Calculated properties

AlIn₂Y₃ (P4/mmm) by DFT-r2SCAN => formation energy per atom -0.56 eV atom⁻¹